single N-for-O substitution in an amorphous InGaZnO4 model obtained by cooling at 270 K ps⁻¹, Fermi level at the conduction band minimum, against ½N2 and ½O2 by r2SCAN (remark: a learned potential made the glass; not checked against measurements, and a related check on crystals missed; a single hole may be bound too weakly) -> standard deviation over sites of the formation energy (charge 0) 0.18 eV
H at an O vacancy site in amorphous In Zn oxide with In and Zn in the atomic ratio 2:1, Fermi level at the conduction band minimum, against ½O2 and ½H2 by HSE06 (remark: a learned potential made the glass; not checked against measurements) -> standard deviation over sites of the formation energy (charge +1) 0.26 eV
substitutional Cl on the O site in amorphous In-Zn-O (In:Zn = 1:2), Fermi level at the conduction band minimum, against ½Cl2 and ½O2 by HSE06 (remark: a learned potential made the glass; not checked against measurements) -> standard deviation over sites of the formation energy (charge +1) 0.41 eV
interstitial H in amorphous In-Zn-O with an In/Zn atomic ratio of 5/1, Fermi level at the conduction band minimum, against ½H2 by DD-PBE0 (remark: a learned potential made the glass; not checked against measurements; some of its traps are shallow in r2SCAN, and may ionise in a larger cell) -> standard deviation over sites of the formation energy (charge -1) 0.47 eV